First-principles data

| compound | space group | system | functional | remark | result |
|---|---|---|---|---|---|
| MnAu3Ga | P21/m | no spin | hybrid DFT (HSE06) | - | mean atomic volume 16.1 A^3/atom |
| FeMoSrP2 | I-4m2 | - | DFT (LDA) | doubtful: it relaxed to a cell whose proportions differ from the given one's by over 8% | formation energy per atom -0.78 eV atom⁻¹ |